| formula | space group | system | theory | remark | result |
|---|---|---|---|---|---|
| non-crystalline Al₂O₃ layer over a non-crystalline InGaZnO₄ underlayer | - | Ga atom (bonded to 4 O at 1.88 to 2.15 Å and 1 N at 2.04 Å; bonded to the added N; 1.1 Å into the amorphous InGaZnO4 from the interface) at an O vacancy with added N (charge +1; 0.1 Å into the amorphous InGaZnO4 from the interface) in a stack | r2SCAN ΔSCF on HSE06 geometries | atoms' shifts narrowly missed their lab check; one small model of the interface; includes a wider rearrangement of the stack | Ga 2p CLS vs. mean BE inside defect-free a-InGaZnO₄ 0.45 eV |
| amorphous In-Ga-Zn oxide (In:Ga:Zn = 3:1:1) | - | Ga atom (neighbours O at 1.83, 1.86, 1.86, 1.93 and 2.15 Å; nearest metal Zn at 2.80 Å; 2.6 Å from the defect) at interstitial H (charge +1; as a hydroxyl; nearest metals Ga at 2.6 Å, In at 2.6 Å, In at 2.6 Å, In at 3.0 Å and Zn at 3.2 Å) | r2SCAN ΔSCF | not checked against measurements; a learned potential made the glass; without the cell's charged background, about 0.2 eV higher per unit of positive charge | Ga 2p chemical shift in binding energy, referenced to the average of all Ga sites in the defect-free film 0.28 eV |
| amorphous InGaZnO4 (cooled at 270 K/ps) | - | Ga atom (with a share of the trapped electrons; neighbours O at 1.92, 1.93, 1.93 and 1.98 Å; nearest metal Ga at 2.78 Å; 1.87 Å from the defect) at an O vacancy (charge 0; the missing O was bonded to 1 In, 1 Ga and 2 Zn; nearest metals Zn at 1.8 Å, Ga at 1.9 Å, In at 2.0 Å, Zn at 2.5 Å and Zn at 3.7 Å) | r2SCAN ΔSCF | not checked against measurements; a learned potential made the glass | Ga 2p chemical shift in binding energy, referenced to the average of all Ga sites in the defect-free film -0.37 eV |
| Si₃N₄/GaN system (polar GaN orientations) | - | Ga atom (bonded to 3 N at 1.86 to 1.88 Å; 0.0 Å from the defect's centre; 1.1 Å into the GaN from the interface at the Ga face (0001) of GaN) at a Ga dangling bond (backed by three N) (charge +1; 1.1 Å into the GaN from the interface at the Ga face (0001) of GaN) in a stack | PBEsol ΔSCF on HSE06 geometries | atoms' shifts narrowly missed their lab check; one small model of the interface | ΔBE(Ga 2p) vs. the interior average of defect-free GaN 1.17 eV; Ga 2p initial-state shift with respect to the average binding energy in the interior of the GaN without the defect 1.25 eV; total Ga 2p BE shift minus its initial-state part (ref. mean line inside defect-free GaN) -0.08 eV |
| cubic diindium trioxide | - | Ga incorporated on the In sublattice neighboring the O self-interstitial, charge 0, on the In site with 6 O at 2.13 to 2.23 Å, atom: Ga with 6 O at 1.91 to 2.24 Å, part of the defect | HSE06 ΔSCF on r2SCAN geometries | such values missed their lab check, which had only other elements | Ga 2p core-level binding energy shift relative to substitutional Ga on the In site in charge state 0 -0.08 eV |
| a-In–Ga–Zn–O with cation ratio In:Ga:Zn = 1:3:2 | - | Ga atom (neighbours O at 1.84, 1.86 and 1.91 Å; H at 1.60 Å; nearest metal Ga at 2.84 Å; 1.6 Å from the defect) at an O vacancy holding one H (charge +1; as H on metal; the missing O was bonded to 1 In and 3 Ga; nearest metals Ga at 1.6 Å, Ga at 2.3 Å, In at 2.4 Å, Ga at 2.5 Å and Ga at 3.1 Å) | r2SCAN ΔSCF | not checked against measurements; a learned potential made the glass; without the cell's charged background, about 0.2 eV higher per unit of positive charge | Ga 2p chemical shift in binding energy, referenced to the average of all Ga sites in the defect-free film 0.14 eV |
| a-In–Ga–Zn–O with cation ratio In:Ga:Zn = 1:3:6 | - | Ga atom (with a share of the trapped electrons; neighbours O at 1.91, 1.92 and 1.96 Å; nearest metal Zn at 2.49 Å; 1.54 Å from the defect) at an O vacancy holding one H (charge -1; as H on metal; the missing O was bonded to 1 Ga and 2 Zn; nearest metals Ga at 1.5 Å, Zn at 1.7 Å, Zn at 1.8 Å, Zn at 2.7 Å and Ga at 3.3 Å) | HSE06 ΔSCF on r2SCAN geometries | not checked against measurements; a learned potential made the glass; metals trap two of the electrons, and in HSE06 such forms are almost never as stable as charge +1; without the cell's charged background, about 0.2 eV higher per unit of positive charge | Ga 2p chemical shift in binding energy, referenced to the average of all Ga sites in the defect-free film -0.52 eV |
| CuAu-I ordered InGaAs₂ | P4̄m2 | Ti incorporated on the Ga sublattice, In and Ga in alternate (001) planes (the real alloy is mostly random), charge +1, atom: Ga with 4 As at 2.46 to 2.51 Å, 4.2 Å from the defect | HSE06 ΔSCF on r2SCAN geometries | such values missed their lab check, which had only other elements; one k-point can split like atoms by about 0.3 eV | Ga 2p core-level binding energy shift from the defect-free crystal 0.23 eV |
| wurtzite gallium mononitride | - | As incorporated on the N sublattice neighboring P incorporated on the N sublattice, charge +2, atom: Ga with 2 N at 1.85 Å, 1 P at 2.26 Å, 1 As at 2.33 Å and 1 Ga at 2.70 Å, 2.3 Å from the defect | r2SCAN ΔSCF | such values missed their lab check, which had only other elements | Ga 2p core-level binding energy shift from the defect-free crystal 1.29 eV; initial-state component of the gallium 2p XPS chemical shift, referenced to the defect-free host 1.88 eV; screening contribution to the Ga 2p binding-energy shift with respect to the pristine crystal -0.59 eV |
| a-In–Ga–Zn–O with cation ratio In:Ga:Zn = 5:1:3 | - | Ga atom (with a share of the trapped electrons; neighbours O at 1.84, 1.91 and 1.92 Å; nearest metal In at 2.84 Å; 1.83 Å from the defect) at an O vacancy (charge 0; the missing O was bonded to 2 In, 1 Ga and 1 Zn; nearest metals Ga at 1.8 Å, In at 2.1 Å, In at 2.1 Å, Zn at 2.5 Å and Ga at 3.5 Å) | HSE06 ΔSCF on r2SCAN geometries | not checked against measurements; a learned potential made the glass | Ga 2p chemical shift in binding energy, referenced to the average of all Ga sites in the defect-free film -0.38 eV |
| amorphous In-Ga mixed oxide with a molar In-to-Ga ratio of 1:5 | - | Ga atom (with a share of the trapped electrons; neighbours O at 1.90, 1.90 and 1.92 Å; nearest metal Ga at 2.56 Å; 1.35 Å from the defect) at an O vacancy (charge 0; the missing O was bonded to 4 Ga; nearest metals Ga at 1.3 Å, Ga at 1.6 Å, Ga at 2.3 Å, Ga at 2.3 Å and Ga at 3.4 Å) | HSE06 ΔSCF on r2SCAN geometries | not checked against measurements; a learned potential made the glass | Ga 2p chemical shift in binding energy, referenced to the average of all Ga sites in the defect-free film -0.50 eV |
| Ga₂O₃ with an amorphous structure | - | Ga atom (neighbours O at 1.89, 1.92, 2.01 and 2.07 Å; H at 1.57 Å; nearest metal Ga at 2.92 Å; 1.57 Å from the defect) at an O vacancy holding one H (charge -1; as H on metal; the missing O was bonded to 3 Ga; nearest metals Ga at 1.7 Å, Ga at 1.9 Å, Ga at 2.2 Å, Ga at 2.7 Å and Ga at 3.2 Å) | LAK ΔSCF on r2SCAN geometries | not checked against measurements; a learned potential made the glass; metals trap two of the electrons, and in HSE06 such forms are almost never as stable as charge +1; without the cell's charged background, about 0.2 eV higher per unit of positive charge | Ga 2p chemical shift in binding energy, referenced to the average of all Ga sites in the defect-free film -0.03 eV |
| amorphous In-Ga-Zn oxide (In:Ga:Zn = 1:4:1) | - | Ga atom (neighbours O at 1.83, 1.85, 1.87 and 1.89 Å; nearest metal Zn at 3.06 Å), defect-free, quenched sample 2 | HSE06 ΔSCF on r2SCAN geometries | not checked against measurements; a learned potential made the glass | Ga 2p chemical shift in binding energy, referenced to the average of all Ga sites in the defect-free film -0.02 eV |
| amorphous SiO2 on amorphous InGaZnO4 | - | Ga atom (bonded to 4 O at 1.81 to 1.93 Å; 3.2 Å from the defect's centre; 3.6 Å into the amorphous InGaZnO4 from the interface) at an O vacancy (charge +2; 1.3 Å into the amorphous InGaZnO4 from the interface) in a stack | PBEsol ΔSCF on HSE06 geometries | atoms' shifts narrowly missed their lab check; one small model of the interface; includes a wider rearrangement of the stack; atoms move off their sites | Ga 2p binding energy shift with respect to the same atom without the defect 0.53 eV; initial-state contribution to the Ga 2p core-level shift relative to the same atom without the defect 0.58 eV; final-state component of the Ga 2p CLS vs. the same atom in the defect-free cell -0.05 eV |
| a-In–Ga–Zn–O with cation ratio In:Ga:Zn = 4:1:1 | - | Ga atom (neighbours O at 1.90, 1.96, 1.98, 2.05, 2.09 and 2.11 Å; nearest metal In at 3.01 Å), no defects, quench #3 | HSE06 ΔSCF on r2SCAN geometries | not checked against measurements; a learned potential made the glass | Ga 2p chemical shift in binding energy, referenced to the average of all Ga sites in the defect-free film -0.10 eV |
| amorphous Ga-Zn mixed oxide with a molar Ga-to-Zn ratio of 1:1 | - | metal atom (of those within 4 Å) whose 1s level changes most at interstitial H (charge +1) | LAK ΔSCF on r2SCAN geometries | not checked against measurements; a learned potential made the glass; without the cell's charged background, about 0.2 eV higher per unit of positive charge; some sites include a lasting rearrangement of the glass | Ga 2p core-level shift (CLS) averaged over 5 Ga sites and referenced to the mean Ga binding energy in the defect-free film 0.40 eV; minimum Ga 2p core-level shift (CLS) across 5 Ga sites, referenced to the mean Ga binding energy in the defect-free film 0.15 eV; maximum ΔE_B(Ga 2p) over 5 Ga-occupied sites, referenced to the mean for Ga in the defect-free film 0.73 eV |
| amorphous In-Ga mixed oxide with a molar In-to-Ga ratio of 1:1 | - | Ga atom (neighbours O at 1.90, 1.96, 1.99 and 2.17 Å; H at 1.67 Å; nearest metal Ga at 3.05 Å; 1.67 Å from the defect) at an O vacancy holding one H (charge +1; as H on metal; the missing O was bonded to 1 In and 2 Ga; nearest metals Ga at 1.8 Å, Ga at 2.2 Å, In at 2.5 Å, Ga at 2.8 Å and In at 3.6 Å) | HSE06 ΔSCF on r2SCAN geometries | not checked against measurements; a learned potential made the glass; without the cell's charged background, about 0.2 eV higher per unit of positive charge | Ga 2p chemical shift in binding energy, referenced to the average of all Ga sites in the defect-free film 0.02 eV |
| a-In–Ga–Zn–O with cation ratio In:Ga:Zn = 2:1:2 | - | Ga atom (neighbours O at 1.83, 1.84, 1.85 and 1.97 Å; nearest metal In at 2.90 Å), no defects, quench #3 | HSE06 ΔSCF on r2SCAN geometries | not checked against measurements; a learned potential made the glass | Ga 2p chemical shift in binding energy, referenced to the average of all Ga sites in the defect-free film -0.19 eV |
| amorphous In-Ga mixed oxide with a molar In-to-Ga ratio of 3:1 | - | Ga atom (neighbours O at 1.87, 1.89 and 1.89 Å; H at 1.53 Å; nearest metal In at 3.00 Å; 1.53 Å from the defect) at interstitial H (charge -1; as H on metal; nearest metals Ga at 1.5 Å, In at 2.3 Å, In at 2.5 Å, In at 3.3 Å and Ga at 3.4 Å) | LAK ΔSCF on r2SCAN geometries | not checked against measurements; a learned potential made the glass; usually not the lowest form at this charge; includes a lasting rearrangement of the glass; without the cell's charged background, about 0.2 eV higher per unit of positive charge | Ga 2p chemical shift in binding energy, referenced to the average of all Ga sites in the defect-free film -0.36 eV |
| a-In–Ga–Zn–O with cation ratio In:Ga:Zn = 2:1:1 | - | metal with a share of the trapped electrons at an O vacancy holding one H (charge -1; with two electrons trapped on metals) | LAK ΔSCF on r2SCAN geometries | not checked against measurements; a learned potential made the glass; without the cell's charged background, about 0.2 eV higher per unit of positive charge; some sites may ionize in a larger cell; some sites aren't minima in HSE06; some sites include a lasting rearrangement of the glass; most sites are probably less stable than at charge +1 | Ga 2p core-level shift (CLS) averaged over 7 Ga sites and referenced to the mean Ga binding energy in the defect-free film -0.57 eV; minimum Ga 2p core-level shift (CLS) across 7 Ga sites, referenced to the mean Ga binding energy in the defect-free film -1.13 eV; maximum ΔE_B(Ga 2p) over 7 Ga-occupied sites, referenced to the mean for Ga in the defect-free film 0.04 eV |
| a-In–Ga–Zn–O with cation ratio In:Ga:Zn = 1:1:2 | - | Ga atom (with a share of the trapped electrons; neighbours O at 1.84, 1.86 and 1.90 Å; nearest metal Zn at 2.55 Å; 1.73 Å from the defect) at an O vacancy (charge 0; the missing O was bonded to 1 In, 1 Ga and 2 Zn; nearest metals Ga at 1.7 Å, Zn at 1.7 Å, In at 1.8 Å, Zn at 2.3 Å and In at 3.4 Å) | HSE06 ΔSCF on r2SCAN geometries | not checked against measurements; a learned potential made the glass | Ga 2p chemical shift in binding energy, referenced to the average of all Ga sites in the defect-free film -0.62 eV |
| amorphous Ga-Zn mixed oxide with a molar Ga-to-Zn ratio of 2:1 | - | metal with a share of the trapped electrons at interstitial H (charge -1; with two electrons trapped on metals) | HSE06 ΔSCF on r2SCAN geometries | not checked against measurements; a learned potential made the glass; without the cell's charged background, about 0.2 eV higher per unit of positive charge; most sites include a lasting rearrangement of the glass; most sites are probably less stable than at charge +1 | Ga 2p core-level shift (CLS) averaged over 7 Ga sites and referenced to the mean Ga binding energy in the defect-free film -0.53 eV; minimum Ga 2p core-level shift (CLS) across 7 Ga sites, referenced to the mean Ga binding energy in the defect-free film -0.86 eV; maximum ΔE_B(Ga 2p) over 7 Ga-occupied sites, referenced to the mean for Ga in the defect-free film -0.20 eV |
| non-crystalline HfO₂ layer over a non-crystalline InGaZn₄O₇ underlayer | - | Ga atom (bonded to 4 O at 1.79 to 1.94 Å; 5.2 Å into the amorphous InGaZn4O7 from the interface) in a stack | r2SCAN ΔSCF on HSE06 geometries | atoms' shifts narrowly missed their lab check; one small model of the interface | gallium 2p binding energy minus its average over the interior of the amorphous InGaZn₄O₇ layer 0.16 eV |
| a-In–Ga–Zn–O with cation ratio In:Ga:Zn = 1:2:1 | - | Ga atom (neighbours O at 1.81, 1.84 and 1.85 Å; H at 1.74 Å; nearest metal In at 3.04 Å; 1.74 Å from the defect) at an O vacancy holding one H (charge +1; as H on metal; the missing O was bonded to 1 In and 2 Ga; nearest metals Ga at 1.9 Å, In at 2.0 Å, Ga at 2.9 Å, In at 3.1 Å and Zn at 3.3 Å) | LAK ΔSCF on r2SCAN geometries | not checked against measurements; a learned potential made the glass; includes a lasting rearrangement of the glass; without the cell's charged background, about 0.2 eV higher per unit of positive charge | Ga 2p chemical shift in binding energy, referenced to the average of all Ga sites in the defect-free film 0.16 eV |
| a-In–Ga–Zn–O with cation ratio In:Ga:Zn = 5:1:6 | - | Ga atom (with a share of the trapped electrons; neighbours O at 1.82, 1.86 and 1.91 Å; nearest metal In at 2.71 Å; 1.48 Å from the defect) at an O vacancy (charge 0; the missing O was bonded to 1 In, 1 Ga and 2 Zn; nearest metals Ga at 1.5 Å, In at 2.0 Å, Zn at 2.1 Å, Zn at 2.8 Å and Zn at 2.9 Å) | LAK ΔSCF on r2SCAN geometries | not checked against measurements; a learned potential made the glass | Ga 2p chemical shift in binding energy, referenced to the average of all Ga sites in the defect-free film -0.61 eV |
| non-crystalline Al₂O₃ layer over a non-crystalline InGaZn₄O₇ underlayer | - | Ga atom (bonded to 4 O at 1.81 to 1.89 Å; 3.0 Å into the amorphous InGaZn4O7 from the interface) in a stack | r2SCAN ΔSCF on HSE06 geometries | atoms' shifts narrowly missed their lab check; one small model of the interface | gallium 2p binding energy minus its average over the interior of the amorphous InGaZn₄O₇ layer -0.28 eV |
| pseudomorphic Al₀.₂₅Ga₀.₇₅N layer on a GaN(0001) substrate | - | Ga atom (bonded to 4 N at 1.95 to 1.97 Å; 4.9 Å from the defect's centre; 1.0 Å into the Al0.25Ga0.75N from the interface at the N face (000-1) of GaN) at interstitial H (charge -1; 0.3 Å into the Al0.25Ga0.75N from the interface at the N face (000-1) of GaN) in a stack | PBEsol ΔSCF on HSE06 geometries | atoms' shifts narrowly missed their lab check; one small model of the interface; the alloy is an ordered stand-in | Ga 2p binding energy shift with respect to the same atom without the defect -0.29 eV; initial-state contribution to the Ga 2p core-level shift relative to the same atom without the defect -0.28 eV; final-state component of the Ga 2p CLS vs. the same atom in the defect-free cell -0.01 eV |
| a-In–Ga–Zn–O with cation ratio In:Ga:Zn = 3:2:1 | - | random atom, pristine | r2SCAN ΔSCF | not checked against measurements; a learned potential made the glass | Ga 2p XPS binding-energy shift from the element's mean in the defect-free film (4-site average) 0.19 eV; Ga 2p chemical shift with respect to the average Ga 2p binding energy in the defect-free film, lowest of 4 sites -0.03 eV; Ga 2p binding energy minus its mean over Ga atoms in the defect-free film, highest of 4 sites 0.76 eV; 1σ spread of the Ga 2p core-level binding-energy shift over 4 sites 0.38 eV; In 3d XPS binding-energy shift from the element's mean in the defect-free film (4-site average) 0.13 eV; In 3d chemical shift with respect to the average In 3d binding energy in the defect-free film, lowest of 4 sites -0.11 eV |
| non-crystalline Al₂O₃ layer over a non-crystalline In₃GaZn₂O₈ underlayer | - | Ga atom (bonded to 4 O at 1.81 to 1.90 Å; 2.5 Å from the defect's centre; 3.3 Å into the amorphous In3GaZn2O8 from the interface) at an O vacancy (charge +2; 2.8 Å into the amorphous In3GaZn2O8 from the interface) in a stack | r2SCAN ΔSCF on HSE06 geometries | atoms' shifts narrowly missed their lab check; one small model of the interface; includes a wider rearrangement of the stack; atoms move off their sites | Ga 2p CLS vs. mean BE inside defect-free a-In₃GaZn₂O₈ 0.28 eV |
| As-terminated In₀.₅Ga₀.₅As(001) capped with Al₂O₃ | - | Ga atom (bonded to 1 O at 1.93 Å and 3 As at 2.43 to 2.61 Å; bonded to the added O; 2.1 Å into the In0.5Ga0.5As from the interface) at O on As's site with added H (charge +2; 3.0 Å into the In0.5Ga0.5As from the interface) in a stack | HSE06 ΔSCF | atoms' shifts narrowly missed their lab check; one small model of the interface; the alloy is an ordered stand-in | Ga 2p binding energy shift with respect to the same atom without the defect 0.67 eV |
| Al₂O₃/Al₀.₂₅Ga₀.₇₅N(0001) stack | - | Ga atom (bonded to 1 H at 1.54 Å and 3 N at 1.97 to 1.98 Å; 0.9 Å into the Al0.25Ga0.75N from the interface at the Ga face (0001) of Al0.25Ga0.75N) in a stack | PBEsol ΔSCF on HSE06 geometries | atoms' shifts narrowly missed their lab check; one small model of the interface; the glass has partly ordered | Ga 2p core-electron binding energy shift (ΔCEBE), with the Al₀.₂₅Ga₀.₇₅N interior average set to zero -0.20 eV; Ga 2p core-level shift in the initial-state approximation, referenced to the mean line inside the Al₀.₂₅Ga₀.₇₅N -0.18 eV; final-state contribution to the Ga 2p core-level shift relative to the mean line inside the Al₀.₂₅Ga₀.₇₅N -0.02 eV |
| cubic gallium monophosphide | - | P vacancy, charge +1, atom: Ga with 3 P at 2.38 to 2.44 Å, 2.1 Å from the defect | r2SCAN ΔSCF | such values missed their lab check, which had only other elements | Ga 2p core-level binding energy shift from the defect-free crystal 0.05 eV; initial-state component of the gallium 2p XPS chemical shift, referenced to the defect-free host 0.27 eV; screening contribution to the Ga 2p binding-energy shift with respect to the pristine crystal -0.22 eV |